DFT results

| compound | symmetry | system | theory | compression modulus [GPa] |
|---|---|---|---|---|
| C15 Ni2La | Fd-3m | - | PET-OMAD-S (machine-learned potential) | 111 |
| LuS | Fm-3m | keeping the LaS lattice | MACE-MPA-0 (machine-learned potential) | 26 |